When Cu (at 1.5 GPa) is calculated with LAK, the DOS near E_F (about ±0.2 eV) is 0.288 states/eV per atom and the Fermi velocity averaged over the Fermi surface is 11.48 10⁵ m/s.